First-principles data

Calculations on In/Cu(110) (single adatom) with r2SCAN+rVV10 yield a distance to the nearest Cu atom (at the easiest hop's saddle) of 2.53 Å, a height above the clean surface's outermost atom (at the easiest hop's saddle) of 1.58 Å, a Bader charge (at the easiest hop's saddle) of 0.33 e and a magnitude of its Hirshfeld spin moment (at the easiest hop's saddle) of 0.00 μB.